Computed values

Crystal & Symmetry & System & Theory & Remark & Result \\
\hline
Pb4CdSTe4 & R3m & +1.2% shear strain between [11-20] and [1-100] & rev-vdW-DF2 & - & computed smallest direct gap 0.590 eV \\
NaGaIn$_2$Cl$_6$ & #148 & - & PBEsol & - & computed smallest direct gap 2.709 eV \\
InSbS$_4$ & #10 & -0.5% axial strain in the [010] direction & HSE06+D3 & - & computed smallest direct gap 1.625 eV; energy relative to the unstrained cell 0.239 meV/atom; uniaxial stress, positive in tension -0.584 GPa \\
InBiTa$_2$O$_8$ & #2 & - & RS-DDH+SOC & - & computed smallest direct gap 4.667 eV \\
CuSi$_2$P$_3$ & #44 & 3 GPa & HSE06 & - & computed smallest direct gap 0.265 eV \\
K$_2$H$_2$Te & #15 & - & HSE06 & - & computed smallest direct gap 4.122 eV \\
InSbS$_3$ & #36 & constrained to the InSbSe$_3$ lattice & r2SCAN+D3(BJ)-ATM & - & computed smallest direct gap 1.339 eV \\
NaBaScWO6 & F-43m & - & r2SCAN & - & computed smallest direct gap 2.735 eV \\
BaIn$_2$P$_2$ & #166 & - & r2SCAN & - & computed smallest direct gap 0.420 eV \\
LaNaS2 & R3m & on the lattice of LaInS2 & PBEsol & - & computed smallest direct gap 2.882 eV \\
Pb$_6$CdSTe$_6$ & #160 & +0.75% (0001) biaxial strain & r2SCAN & - & computed smallest direct gap 0.917 eV \\
Ba$_3$In$_4$O$_9$ & #148 & - & HSE06 & - & computed smallest direct gap 3.085 eV \\
rubidium hexachlorotitanate (Rb$_2$TiCl$_6$) & #164 & constrained to the Cs$_2$TiCl$_6$ lattice & PBEsol & - & computed smallest direct gap 2.197 eV \\
trigonal RbLi2ScP2 & P-3m1 & - & HSE03 & - & computed smallest direct gap 1.489 eV \\
Cs$_3$KAu$_2$AsP & #6 & (001) plane strained biaxially by +2%, remaining dimensions unchanged & HSE06 & - & computed smallest direct gap 1.476 eV \\
BaAg$_2$Te$_2$ & #139 & - & HSE06 & - & computed smallest direct gap 1.470 eV \\
lithium magnesium borate (LiMgBO$_3$) & #2 & - & optPBE-vdW & - & computed smallest direct gap 5.268 eV \\
Cs$_2$MgC$_2$O$_6$ & #166 & - & HSE06 & - & computed smallest direct gap 4.805 eV \\
LiPbTeF & #129 & 6 GPa & HSE12s & - & computed smallest direct gap 1.529 eV \\
NaInTe2 & C2 & - & DD-r2SCANH & - & computed smallest direct gap 1.664 eV \\
ordered Mg$_{0.75}$Zn$_{0.25}$O & #129 & -0.75% (001) biaxial strain & MS2 & - & computed smallest direct gap 3.855 eV \\
Mg$_2$Zn$_2$S$_3$Te & #156 & - & HSE06 & - & computed smallest direct gap 1.125 eV \\
LiScAuAl & #216 & - & GW (G₀W₀@r2SCAN) & - & computed smallest direct gap 1.496 eV \\
BaAu2SiTe3Se & P1 & +1.6% uniaxial strain along [100] & HSE06 & - & computed smallest direct gap 1.463 eV; energy relative to the unstrained cell 0.542 meV/atom; uniaxial stress, positive in tension 0.327 GPa \\
SrAg$_2$Se$_2$ & #139 & - & HSE12s & - & computed smallest direct gap 1.383 eV; median energy of the optical transitions 4.811 eV \\
GeSi3 & P-4m2 & at 1.5 GPa & WC & - & computed smallest direct gap 0.730 eV \\
triclinic HfAg2BeTe3Se & P1 & - & PBE0 & - & computed smallest direct gap 2.908 eV \\
In$_3$Al$_4$P$_4$As$_3$ & #160 & constrained to the In$_3$Al$_4$P$_4$Sb$_3$ lattice & HSE12 & - & computed smallest direct gap 1.170 eV \\
C$_3$Ge$_2$Si & #156 & - & LDA & - & computed smallest direct gap 3.370 eV \\
tungsten disilicide (WSi$_2$) & #181 & constrained to the MnSi$_2$ lattice & r2SCAN & doubtful: the gap is so narrow that the bands may be crossed or inverted & computed smallest direct gap 0.953 eV \\
ScGaAlN$_3$ & #156 & -0.75% (0001) biaxial strain & PBEsol & - & computed smallest direct gap 1.900 eV \\
anti-Ruddlesden-Popper Ca$_4$Sb$_2$O & #139 & - & GW (G₀W₀@r2SCAN) & - & computed smallest direct gap 2.502 eV \\